Compound; Space group; Theory; d_min(Al–any atom) [Å]
BAlN2; C2; PBEsol; 1.801
AlTaO4; Pc; PBE; 1.840